{"compound": "indium oxyiodide (InOI)", "space_group": "Pmmn, no. 59", "method": "r2SCAN+rVV10", "remark": "without LO-TO splitting", "top zone-centre optical mode [1/cm]": 601}
{"compound": "chalcopyrite magnesium germanium phosphide", "experimental value": "MgGeP2 (sphalerite, F-43m): density 2.92 g/cm³ (298 K, X-ray)", "method": "DFT (r2SCAN)", "ρ_calc [g/cc]": 2.98, "energy relative to competing phases [meV/atom]": -4}
{"compound": "Cl2Ge2S", "space_group": "Cmcm, no. 63", "method": "r2SCAN+rVV10", "calculated Kane energy EP of the lowest direct interband transition [eV]": 3.17, "calculated energy of the absorption threshold above the fundamental gap [eV]": 0.00}
{"compound": "NTc3", "space_group": "P-6m2, no. 187", "method": "DFT (r2SCAN)", "ρ_calc [g/cc]": 10.72, "energy relative to competing phases [meV/atom]": -45, "E_coh [eV/atom]": 6.09, "total density of states (TDOS) at EF [per eV per atom]": 0.50}